First-principles data

Task: estimate the HSE06 result for a Zr atom (bonded to 5 O at 2.03 to 2.14 Å; 2.1 Å from the defect's centre; 0.9 Å into the amorphous ZrO2 from the interface) at an O vacancy (charge 0; 1.9 Å into the amorphous ZrO2 from the interface) in a stack of amorphous ZrO2 on amorphous Al2O3 (remark: one small model of the interface).
Answer: Zr IAO charge (ground state) 1.37 e